formula & space group & system & theory & E$_{strained}$ − E$_{unstrained}$ [meV atom⁻¹] & average in-plane normal stress (+ tensile, − compressive) [GPa] \\
\hline
monoclinic Cd$_3$Zn$_3$S$_5$Se & Cm & biaxial ε$_∥$ = +0.5%, (001) plane & Stillinger-Weber (force field) & 0.469 & 0.667 \\